Relaxed structures from a DFT study of a Ga vacancy near the interface of SiO2 on the polar faces of Al0.25Ga0.75N

They can include metastable forms and reference structures, such as a clean host or a free molecule. Learned potentials proposed many of the starting structures, and made any amorphous part.

A periodic cell (Al20Ga58H6N75O73Si33, charge -2, net moment 1 μB), relaxed in HSE06:
265
Lattice="11.4786 0 0 -0.4415 11.4701 0 0.8757 -0.6175 24.9292" pbc="T T T"
N 8.509 7.167 0.505
N 2.328 8.83 0.45
N 4.645 11.062 0.592
N 9.428 4.151 0.682
N 6.261 4.886 0.741
N 3.318 5.708 0.72
N 0.185 6.438 0.71
N 5.438 7.931 0.696
N 1.059 3.388 0.847
N 10.78 9.558 0.841
N 1.911 0.417 0.864
N 10.398 1.127 0.923
N 7.25 1.902 0.866
N 4.158 2.686 0.942
N 7.808 10.327 0.864
Ga 10.322 7.708 1.248
Ga 4.116 9.3 1.234
Ga 3.77 0.844 1.332
Ga 8.052 5.394 1.266
Ga 1.947 7.027 1.281
Ga 7.241 8.511 1.323
Al 1.08 10.062 1.281
Ga 6.814 0.086 1.367
Ga 9.041 2.387 1.415
Ga 2.813 3.964 1.432
Ga 11.18 4.692 1.351
Al 5.043 6.167 1.383
Al 9.518 10.851 1.447
Al 0.618 1.651 1.463
Ga 5.931 3.166 1.503
N 8.07 5.441 3.239
N 2.009 7.012 3.249
N 10.313 7.717 3.21
N 4.142 9.227 3.214
N 1.138 9.98 3.187
N 6.806 0.088 3.301
N 3.759 0.855 3.285
N 0.658 1.643 3.315
N 9.011 2.401 3.345
N 11.205 4.687 3.283
N 5.041 6.215 3.271
N 7.196 8.478 3.256
N 9.486 10.792 3.306
N 5.941 3.206 3.403
N 2.84 3.999 3.353
Ga 1.98 0.323 3.884
Ga 10.361 1.118 3.944
Ga 9.43 4.204 3.938
Al 6.354 4.975 3.93
Al 3.298 5.749 3.919
Ga 0.205 6.477 3.891
Ga 8.556 7.215 3.902
Al 5.458 7.986 3.874
Al 2.419 8.76 3.889
Ga 10.824 9.498 3.877
Ga 7.701 10.272 3.917
Ga 4.605 11.018 3.933
Ga 7.244 1.876 3.972
Ga 4.154 2.658 3.954
Ga 1.065 3.433 3.959
N 1.97 0.336 5.807
N 6.368 4.974 5.811
N 3.281 5.76 5.805
N 0.243 6.445 5.843
N 8.585 7.233 5.836
N 5.462 8.026 5.765
N 2.45 8.742 5.791
N 10.826 9.508 5.808
N 7.676 10.303 5.849
N 10.361 1.105 5.864
N 7.231 1.844 5.888
N 4.15 2.66 5.873
N 1.037 3.438 5.876
N 9.49 4.207 5.869
N 4.636 11.009 5.875
Al 1.986 6.996 6.443
Al 6.818 0.08 6.467
Ga 3.724 0.849 6.477
Ga 0.66 1.614 6.494
Ga 9.023 2.389 6.466
Ga 5.932 3.189 6.496
Ga 2.82 3.97 6.474
Al 11.234 4.694 6.471
Ga 8.124 5.454 6.524
Ga 5.058 6.256 6.522
Ga 10.368 7.739 6.474
Ga 7.231 8.498 6.483
Al 4.184 9.246 6.472
Ga 1.112 10.026 6.486
Ga 9.479 10.769 6.47
N 6.839 0.095 8.329
N 11.235 4.661 8.342
N 2.004 6.98 8.314
N 3.682 0.914 8.393
N 0.684 1.572 8.424
N 9.014 2.372 8.37
N 5.9 3.226 8.433
N 2.847 3.94 8.394
N 10.371 7.757 8.401
N 7.233 8.453 8.409
N 4.246 9.221 8.352
N 1.129 10.098 8.415
N 9.492 10.751 8.393
N 8.088 5.419 8.462
N 5.123 6.256 8.493
Al 4.144 2.685 8.942
Ga 10.346 1.089 8.979
Ga 7.226 1.869 9.004
Ga 9.471 4.145 9.023
Ga 0.225 6.459 8.964
Ga 7.702 10.253 9.009
Ga 4.596 11.064 8.978
Al 1.995 0.354 9.089
Ga 1.078 3.38 9.063
Ga 3.328 5.718 9.051
Ga 8.612 7.213 9.077
Ga 2.461 8.787 9.062
Ga 10.863 9.53 9.118
Al 6.361 4.955 9.152
Al 5.529 8.033 9.168
N 5.066 -0.243 10.813
N 4.089 2.759 10.77
N 10.307 1.085 10.881
N 7.325 2.169 10.913
N 9.502 4.054 10.929
N 0.275 6.406 10.875
N 2.283 8.679 10.907
N 7.704 10.122 10.91
N 2.007 0.386 11.022
N 1.029 3.279 11.005
N 3.296 5.758 11.018
N 8.779 7.085 10.997
N 6.348 4.969 11.107
N 5.702 8.139 11.088
N 10.844 9.58 11.078
Al 1.965 6.989 11.248
Ga 3.852 0.973 11.421
Ga 11.258 4.651 11.534
Ga 9.4 10.781 11.468
Al 0.572 1.489 11.593
Al 9.087 2.344 11.575
Ga 5.788 3.12 11.593
Ga 2.796 3.921 11.64
Ga 8.219 5.328 11.639
Al 5.86 10.219 11.565
Ga 10.518 7.716 11.714
Ga 7.549 8.308 11.696
Ga 1.271 10.016 11.729
Ga 5.034 6.393 11.793
O 5.083 2.046 13.028
O 6.27 10.872 13.098
O 11.602 0.94 13.199
H 2.807 3.845 13.17
H 10.666 7.783 13.24
O 9.229 2.126 13.275
O 11.344 5.091 13.291
O 8.65 5.215 13.391
O 7.757 8.733 13.487
O 1.73 9.807 13.508
O 4.919 6.186 13.632
O 8.9 11.06 13.82
Si 10.189 1.047 13.977
Si 7.416 10.222 14.003
Si 10.037 5.224 14.195
Si 5.158 2.294 14.624
O 3.103 7.753 14.628
Si 2.658 9.317 14.7
O 6.307 3.454 14.792
O 4.041 10.177 14.774
Si 4.022 6.454 14.937
O 3.691 2.721 15.178
O 2.944 5.248 15.212
O 10.024 6.548 15.177
O 10.105 4.02 15.271
O 5.603 0.997 15.468
O 10.551 1.457 15.508
O 6.694 10.311 15.475
O 1.099 3.23 15.698
Si 5.167 10.866 15.7
Si 2.632 3.773 15.798
O 7.659 5.629 15.898
Si 11.009 2.94 16.015
Si 7.034 4.118 16.069
O 1.9 9.479 16.128
O 4.915 6.632 16.347
Si 8.875 6.678 16.278
O 8.564 8.268 16.541
O 8.051 3.056 16.738
O 10.84 9.654 16.689
O 5.838 4.314 17.15
O 4.714 10.56 17.235
Si 0.846 9.37 17.305
O 2.882 3.845 17.378
Si 9.383 9.408 17.355
O 10.543 3.032 17.59
O 8.495 10.748 17.59
Si 5.478 5.807 17.652
O 9.369 6.184 17.746
O 0.9 7.904 18.036
Si 8.98 2.975 18.063
O 1.233 10.519 18.402
O 6.817 6.299 18.497
O 4.296 5.65 18.743
O 8.731 1.593 18.845
Si 3.048 4.613 18.758
Si 4.781 10.997 18.779
Si 8.329 0.04 18.904
Si 8.325 5.783 18.913
O 9.787 8.975 18.872
O 4.346 0.878 19.029
O 6.754 -0.101 19.07
O 8.495 4.171 19.066
O 1.739 5.516 19.063
Si 1.282 7.038 19.355
O 4.3 9.749 19.726
O 3.312 3.403 19.789
Si 1.555 -0.38 19.91
O 2.033 1.154 20.094
Si 3.523 1.83 20.064
O 2.519 7.793 20.066
Si 9.816 9.876 20.222
O 8.514 10.814 20.233
O 8.804 6.487 20.285
O 11.483 6.881 20.353
O 11.061 10.894 20.37
Si 3.191 9.103 20.724
O 2.045 10.229 20.908
Si 10.067 7.128 21.067
O 9.867 8.716 21.327
O 4.384 1.866 21.429
O 5.813 -0.27 22.093
O 3.647 8.657 22.226
Si 5.263 1.153 22.56
O 10.038 6.459 22.567
O 5.372 4.205 23.223
O 6.145 8.634 23.173
O 6.448 1.946 23.335
O 11.481 4.308 23.279
O 2.778 4.696 23.348
O 1.588 7.308 23.259
O 10.252 1.922 23.371
O 8.794 4.081 23.386
O 7.393 6.246 23.419
O 1.567 0.853 23.498
Ga 6.036 10.374 23.542
O 8.224 -0.572 23.582
O 4.682 6.615 23.553
O 8.713 8.323 23.625
Si 2.737 8.369 23.561
O 10.347 10.335 23.628
O 4.138 0.671 23.699
Ga 7.031 3.713 23.727
Ga 1.22 5.569 23.693
Si 8.941 6.739 23.715
O 2.051 9.854 23.699
Si 10.232 3.463 23.799
Ga 11.302 0.578 23.882
Si 4.225 5.075 23.857
Si 6.154 7.238 23.858
Si 2.747 -0.059 24.039
Si 8.88 9.852 24.031
H 8.093 1.249 24.773
H 1.963 2.754 24.754
H 11.6 9.035 24.752
H 5.121 2.096 24.858

A periodic cell (Al20Ga58H6N75O73Si33, charge -3), relaxed in HSE06:
265
Lattice="11.4786 0 0 -0.4415 11.4701 0 0.8757 -0.6175 24.9292" pbc="T T T"
N 2.33 8.833 0.447
N 8.514 7.169 0.502
N 4.65 11.064 0.588
N 9.433 4.152 0.677
N 6.264 4.888 0.734
N 3.322 5.71 0.717
N 0.189 6.441 0.709
N 5.442 7.934 0.694
N 1.062 3.389 0.841
N 10.785 9.562 0.838
N 1.915 0.419 0.858
N 10.403 1.128 0.918
N 7.256 1.904 0.859
N 4.162 2.688 0.935
N 7.814 10.33 0.857
Ga 4.12 9.302 1.24
Ga 3.775 0.847 1.336
Ga 8.056 5.396 1.269
Ga 1.951 7.029 1.286
Ga 10.326 7.711 1.253
Ga 7.246 8.514 1.327
Al 1.084 10.065 1.287
Ga 6.819 0.089 1.369
Ga 9.046 2.389 1.416
Ga 2.817 3.965 1.433
Ga 11.184 4.694 1.355
Al 5.047 6.168 1.385
Al 0.623 1.653 1.463
Ga 5.936 3.167 1.501
Al 9.523 10.853 1.451
N 8.075 5.444 3.234
N 2.014 7.015 3.246
N 10.319 7.72 3.209
N 4.147 9.229 3.211
N 1.143 9.983 3.186
N 6.811 0.09 3.296
N 3.765 0.857 3.28
N 0.664 1.646 3.311
N 9.018 2.404 3.34
N 2.845 4.002 3.348
N 11.21 4.69 3.28
N 5.047 6.217 3.267
N 7.202 8.481 3.253
N 9.491 10.794 3.305
N 5.948 3.209 3.395
Ga 1.985 0.327 3.892
Ga 9.436 4.207 3.944
Al 6.36 4.976 3.934
Al 3.304 5.751 3.924
Ga 0.21 6.48 3.899
Ga 8.561 7.217 3.909
Al 5.464 7.988 3.878
Al 2.424 8.763 3.895
Ga 10.828 9.502 3.886
Ga 7.705 10.277 3.926
Ga 4.612 11.022 3.94
Ga 10.368 1.121 3.95
Ga 7.25 1.878 3.976
Ga 4.161 2.662 3.958
Ga 1.071 3.435 3.965
N 1.976 0.34 5.806
N 6.377 4.977 5.806
N 3.288 5.763 5.803
N 0.25 6.449 5.843
N 8.592 7.237 5.836
N 5.469 8.028 5.761
N 2.455 8.746 5.789
N 10.832 9.513 5.811
N 7.68 10.309 5.85
N 10.369 1.108 5.861
N 7.238 1.845 5.881
N 4.156 2.662 5.866
N 1.044 3.442 5.874
N 9.498 4.212 5.865
N 4.642 11.012 5.872
Al 6.821 0.089 6.487
Ga 3.732 0.854 6.486
Ga 0.666 1.618 6.507
Ga 9.027 2.391 6.479
Ga 5.942 3.189 6.511
Ga 2.828 3.972 6.483
Al 11.24 4.697 6.481
Ga 8.131 5.455 6.536
Ga 5.068 6.256 6.532
Al 1.994 6.999 6.452
Ga 10.374 7.742 6.486
Ga 7.237 8.503 6.493
Al 4.191 9.249 6.477
Ga 1.12 10.032 6.499
Ga 9.483 10.775 6.482
N 6.837 0.103 8.336
N 11.246 4.667 8.344
N 2.012 6.984 8.316
N 4.252 9.217 8.347
N 3.689 0.921 8.391
N 0.696 1.578 8.427
N 9.031 2.376 8.364
N 5.902 3.234 8.423
N 2.855 3.944 8.396
N 10.38 7.762 8.405
N 7.241 8.458 8.41
N 1.138 10.107 8.421
N 9.495 10.757 8.396
N 8.098 5.422 8.463
N 5.132 6.258 8.491
Al 4.16 2.689 8.947
Ga 10.351 1.102 8.991
Ga 9.478 4.14 9.043
Ga 0.233 6.461 8.977
Ga 7.695 10.269 9.016
Ga 4.599 11.069 8.997
Al 2.009 0.366 9.11
Ga 7.245 1.884 9.099
Ga 1.087 3.386 9.075
Ga 3.339 5.721 9.056
Ga 8.618 7.216 9.087
Ga 2.474 8.795 9.073
Ga 10.868 9.54 9.128
Al 6.37 4.947 9.168
Al 5.536 8.034 9.175
N 4.12 2.759 10.768
N 4.511 11.117 10.827
N 10.314 1.104 10.885
N 7.338 2.095 10.931
N 9.544 4.079 10.938
N 0.284 6.415 10.885
N 2.266 8.68 10.91
N 7.701 10.121 10.913
N 2.009 0.407 11.034
N 1.053 3.291 11.013
N 3.304 5.763 11.018
N 8.786 7.094 11.001
N 6.347 4.99 11.11
N 5.708 8.137 11.086
N 10.84 9.595 11.081
Al 1.974 6.99 11.253
Ga 3.885 0.984 11.459
Al 9.014 2.357 11.545
Ga 5.881 3.051 11.537
Ga 11.273 4.657 11.545
Ga 9.39 10.807 11.455
Al 0.569 1.505 11.599
Ga 2.833 3.917 11.637
Ga 8.223 5.318 11.624
Al 5.855 10.249 11.554
Ga 10.521 7.728 11.712
Ga 7.546 8.313 11.694
Ga 1.279 10.039 11.723
Ga 5.059 6.381 11.784
O 5.024 1.987 13.021
O 6.24 10.858 13.111
O 11.611 0.955 13.211
H 2.825 3.862 13.169
H 10.68 7.788 13.239
O 9.257 2.18 13.261
O 11.355 5.095 13.31
O 8.649 5.234 13.388
O 7.771 8.746 13.489
O 1.726 9.812 13.511
O 4.909 6.196 13.637
O 8.883 11.094 13.805
Si 10.181 1.079 13.955
Si 7.415 10.234 13.99
Si 10.033 5.233 14.188
Si 5.123 2.261 14.604
O 3.07 7.74 14.638
Si 2.648 9.31 14.697
O 6.277 3.426 14.775
O 4.043 10.145 14.787
Si 4.008 6.451 14.933
O 3.668 2.703 15.183
O 2.939 5.24 15.228
O 10.008 6.559 15.175
O 10.088 4.046 15.29
O 5.576 0.984 15.48
O 10.527 1.47 15.502
O 6.704 10.319 15.475
O 1.08 3.234 15.701
Si 5.17 10.852 15.692
Si 2.617 3.762 15.793
O 7.634 5.617 15.89
Si 10.987 2.947 16.009
Si 7.007 4.102 16.044
O 1.888 9.48 16.128
Si 8.852 6.666 16.267
O 4.899 6.637 16.351
O 8.536 8.254 16.553
O 8.024 3.048 16.73
O 10.821 9.638 16.687
O 5.814 4.306 17.131
O 4.726 10.539 17.235
Si 0.831 9.362 17.297
O 2.862 3.822 17.379
Si 9.363 9.395 17.352
O 10.522 3.029 17.589
Si 5.462 5.797 17.641
O 8.479 10.736 17.595
O 9.348 6.168 17.737
Si 8.958 2.968 18.05
O 0.891 7.896 18.034
O 1.212 10.511 18.399
O 6.797 6.284 18.497
O 4.283 5.632 18.738
O 8.712 1.586 18.838
Si 3.035 4.596 18.751
Si 4.775 10.984 18.773
Si 8.316 0.034 18.903
Si 8.307 5.769 18.904
O 9.774 8.967 18.871
O 4.331 0.862 19.018
O 6.741 -0.107 19.085
O 8.471 4.159 19.063
O 1.727 5.504 19.06
Si 1.272 7.027 19.349
O 4.29 9.737 19.723
O 3.297 3.389 19.788
Si 1.544 -0.394 19.908
O 2.028 1.138 20.1
Si 3.517 1.816 20.056
O 2.511 7.776 20.063
Si 9.805 9.869 20.219
O 8.506 10.811 20.233
O 8.793 6.476 20.276
O 11.472 6.872 20.346
O 11.051 10.885 20.374
Si 3.182 9.088 20.719
O 2.032 10.209 20.902
Si 10.054 7.119 21.058
O 9.855 8.706 21.321
O 4.392 1.856 21.414
O 5.812 -0.277 22.096
O 3.645 8.645 22.22
Si 5.268 1.15 22.553
O 10.03 6.454 22.559
O 5.373 4.203 23.221
O 6.148 8.634 23.169
O 6.455 1.946 23.318
O 11.482 4.314 23.274
O 2.782 4.702 23.344
O 1.586 7.312 23.259
O 10.264 1.926 23.363
O 8.797 4.076 23.379
O 7.395 6.248 23.417
O 1.572 0.853 23.49
Ga 6.041 10.373 23.547
O 8.229 -0.573 23.572
O 4.688 6.615 23.55
O 8.717 8.325 23.62
Si 2.739 8.37 23.561
O 10.351 10.337 23.615
O 4.138 0.681 23.692
Ga 7.034 3.713 23.727
Ga 1.222 5.572 23.697
Si 8.943 6.741 23.715
O 2.061 9.859 23.687
Si 10.236 3.465 23.797
Ga 11.308 0.579 23.881
Si 4.228 5.077 23.857
Si 6.157 7.24 23.859
Si 2.753 -0.056 24.036
Si 8.886 9.854 24.027
H 1.964 2.759 24.749
H 11.606 9.037 24.749
H 8.101 1.249 24.766
H 5.118 2.095 24.852

A periodic cell (Al20Ga58H6N75O73Si33, charge +4, net moment 1 μB), relaxed in HSE06:
265
Lattice="11.4786 0 0 -0.4415 11.4701 0 0.8757 -0.6175 24.9292" pbc="T T T"
N 8.487 7.157 0.489
N 2.303 8.811 0.469
N 4.62 11.041 0.625
N 9.397 4.131 0.717
N 3.291 5.691 0.735
N 0.161 6.422 0.724
N 5.412 7.904 0.706
N 6.232 4.862 0.784
N 1.877 0.389 0.899
N 7.217 1.878 0.928
N 1.029 3.367 0.874
N 10.749 9.532 0.869
N 7.767 10.296 0.89
N 10.36 1.117 0.978
N 4.132 2.666 0.994
Ga 8.022 5.387 1.242
Ga 10.286 7.682 1.229
Ga 4.088 9.272 1.216
Ga 3.737 0.818 1.318
Ga 11.153 4.675 1.339
Ga 1.92 7.006 1.267
Ga 7.208 8.48 1.304
Al 1.049 10.034 1.275
Ga 6.782 0.056 1.378
Ga 9.004 2.373 1.435
Ga 2.782 3.95 1.426
Al 5.01 6.147 1.383
Al 9.482 10.826 1.438
Al 0.589 1.629 1.472
Ga 5.903 3.145 1.534
N 10.265 7.679 3.231
N 4.101 9.188 3.242
N 1.095 9.943 3.217
N 3.719 0.816 3.312
N 0.622 1.608 3.348
N 11.162 4.654 3.302
N 8.027 5.415 3.257
N 4.997 6.183 3.298
N 1.965 6.971 3.275
N 7.153 8.443 3.272
N 9.44 10.753 3.329
N 6.769 0.052 3.365
N 8.96 2.368 3.413
N 2.797 3.962 3.378
N 5.902 3.165 3.475
Ga 10.778 9.456 3.847
Ga 1.942 0.284 3.861
Ga 10.325 1.075 3.913
Ga 4.094 2.616 3.932
Ga 1.021 3.404 3.938
Ga 9.386 4.189 3.912
Al 6.314 4.953 3.913
Al 3.254 5.712 3.906
Ga 0.16 6.443 3.862
Ga 8.505 7.182 3.885
Al 5.417 7.95 3.857
Al 2.377 8.714 3.871
Ga 7.664 10.22 3.899
Ga 4.554 10.973 3.907
Ga 7.199 1.832 3.988
N 1.933 0.289 5.834
N 6.318 4.947 5.835
N 3.227 5.704 5.833
N 5.413 7.978 5.794
N 2.396 8.68 5.817
N 10.763 9.459 5.825
N 10.32 1.05 5.881
N 4.079 2.603 5.902
N 0.98 3.397 5.891
N 9.433 4.181 5.887
N 0.176 6.397 5.869
N 8.51 7.188 5.864
N 7.629 10.239 5.893
N 4.575 10.952 5.908
N 7.174 1.789 6.038
Al 6.746 -0.032 6.425
Ga 0.621 1.574 6.44
Ga 9.035 2.371 6.392
Ga 5.828 3.191 6.411
Ga 2.752 3.917 6.449
Al 11.176 4.647 6.449
Al 1.915 6.929 6.404
Ga 10.29 7.683 6.429
Al 4.125 9.189 6.427
Ga 1.054 9.972 6.412
Ga 9.43 10.721 6.436
Ga 3.683 0.792 6.458
Ga 8.073 5.417 6.519
Ga 4.994 6.212 6.491
Ga 7.17 8.439 6.484
N 1.918 6.893 8.332
N 6.759 -0.002 8.405
N 0.638 1.52 8.411
Ga 7.174 1.842 8.447
N 8.98 2.33 8.38
N 2.789 3.858 8.415
N 11.158 4.582 8.362
N 10.252 7.693 8.397
N 4.176 9.157 8.361
N 1.071 10.02 8.394
N 9.432 10.708 8.433
N 3.664 0.831 8.461
N 5.837 3.175 8.459
N 8.022 5.371 8.509
N 5.055 6.188 8.529
N 7.13 8.415 8.496
Ga 10.316 1.057 8.922
Al 4.091 2.624 8.936
Ga 0.101 6.392 8.887
Ga 2.377 8.691 8.887
Al 1.925 0.288 8.991
Ga 1.015 3.318 9.033
Ga 9.394 4.101 9.029
Ga 3.264 5.626 9.01
Ga 10.805 9.436 8.999
Ga 7.66 10.189 8.979
Ga 4.542 10.959 8.956
Al 6.307 4.894 9.138
Ga 8.507 7.168 9.114
Al 5.418 7.952 9.142
N 4.024 2.681 10.807
N 0.128 6.407 10.817
N 2.353 8.592 10.832
N 10.308 1.05 10.861
O 7.884 10.054 10.911
N 4.265 10.88 10.94
N 1.941 0.284 10.956
N 0.934 3.206 11.033
N 9.394 3.999 10.977
N 3.189 5.661 11.025
N 10.881 9.458 11.017
N 6.29 4.892 11.139
Al 1.843 6.876 11.12
N 8.527 7.148 11.08
N 5.373 8.075 11.196
Ga 9.561 10.727 11.313
Ga 3.686 0.941 11.361
Ga 11.19 4.645 11.505
Al 0.565 1.4 11.603
Ga 1.188 9.945 11.587
N 7.465 1.284 11.686
Ga 2.63 3.875 11.68
Ga 8.151 5.339 11.719
Ga 10.347 7.652 11.712
Al 3.878 9.192 11.708
Al 9.352 2.346 11.751
Ga 4.925 6.252 11.815
Ga 7.25 8.438 11.768
Ga 5.41 3.401 11.857
N 6.895 0.431 12.052
O 5.219 2.134 13.128
O 2.582 9.701 13.07
O 11.644 0.628 13.152
H 2.906 3.741 13.185
O 11.409 5.174 13.22
H 10.58 7.842 13.218
O 9.359 1.861 13.381
O 8.73 5.138 13.411
O 7.637 8.798 13.531
O 5.008 6.004 13.623
Si 10.367 0.843 14.154
Si 10.137 5.239 14.191
O 9.142 10.844 14.32
O 3.42 7.791 14.53
Si 5.3 2.415 14.748
Si 2.988 9.333 14.656
O 6.406 3.605 14.818
Si 8.014 9.733 14.754
O 4.281 10.284 14.782
Si 4.166 6.406 14.957
O 10.097 6.63 15.085
O 3.824 2.794 15.246
O 10.287 4.03 15.22
O 3.009 5.296 15.21
O 5.813 1.094 15.497
O 6.763 10.383 15.488
O 10.832 1.465 15.551
O 1.254 3.274 15.698
O 7.72 5.825 15.817
O 1.919 9.524 15.825
Si 5.294 10.989 15.828
Si 2.753 3.838 15.881
Si 11.182 2.987 16.042
Si 7.15 4.283 16.088
Si 8.916 6.883 16.118
O 8.701 8.709 16.056
O 5.026 6.668 16.33
O 8.227 3.242 16.657
O 11.019 9.813 16.656
O 5.997 4.438 17.204
Si 1.051 9.457 17.209
Si 9.562 9.706 17.306
O 4.756 10.669 17.294
O 3.013 3.941 17.435
O 8.668 11.031 17.498
O 10.683 3.135 17.579
O 9.323 6.732 17.645
Si 5.555 5.913 17.709
O 1.059 7.999 17.929
Si 9.112 3.179 18.027
O 1.549 10.598 18.244
O 6.87 6.522 18.465
O 8.762 1.836 18.832
Si 3.13 4.716 18.83
O 4.373 5.764 18.773
O 9.733 9.093 18.766
Si 5.345 -0.367 18.87
Si 8.46 0.26 18.883
O 8.695 4.497 18.873
Si 8.402 6.09 18.851
O 6.906 -0.028 18.985
O 1.811 5.623 19.05
O 4.523 1.007 19.112
Si 1.378 7.159 19.319
Si 1.73 -0.296 19.765
O 4.446 9.832 19.775
O 3.42 3.518 19.852
O 2.128 1.254 19.953
O 2.615 7.919 20.005
Si 3.606 1.934 20.105
Si 9.912 9.994 20.14
O 11.213 10.926 20.075
O 9.122 -0.448 20.173
O 8.88 6.711 20.235
O 11.545 7.049 20.272
Si 3.286 9.195 20.735
O 2.156 10.35 20.843
Si 10.157 7.272 21.062
O 9.973 8.873 21.275
O 4.343 1.918 21.533
O 5.809 -0.229 22.101
O 3.651 8.708 22.243
O 10.066 6.532 22.521
Si 5.238 1.167 22.625
O 5.376 4.224 23.23
O 1.597 7.285 23.243
O 6.128 8.638 23.204
O 11.448 4.312 23.312
O 6.413 1.942 23.434
O 10.203 1.916 23.409
O 8.779 4.121 23.429
O 2.761 4.662 23.367
O 7.383 6.255 23.404
Ga 6.02 10.379 23.537
O 8.203 -0.56 23.625
O 1.541 0.854 23.552
O 4.646 6.619 23.566
O 8.711 8.33 23.597
Si 2.727 8.36 23.556
Ga 7.017 3.712 23.744
Ga 1.212 5.554 23.686
Si 8.937 6.741 23.673
O 2.007 9.83 23.724
O 10.334 10.335 23.706
O 4.126 0.625 23.755
Si 10.205 3.46 23.819
Ga 11.271 0.587 23.913
Si 4.206 5.068 23.853
Si 6.132 7.225 23.852
Si 8.852 9.847 24.047
Si 2.715 -0.082 24.063
H 8.052 1.232 24.832
H 1.935 2.721 24.779
H 11.571 9.018 24.778
H 5.131 2.085 24.911
